Calculated properties

According to HSE06, $\mathrm{In_{Hf}}$-$\mathrm{N_{O}}$ in monoclinic hafnium oxide (P2$_{1}$/c, monoclinic) (charge -1, spin 1/2, on the O site with 3 Hf at a mean 2.08 Å, about C1 symmetry, nucleus: N with 2 Hf at 2.10 to 2.16 Å and 1 In at 2.11 Å, part of the defect and with the most spin) (remark: this charge is never the stable one) has a p-orbital spin population in the atom's PAW sphere of 0.534 electrons.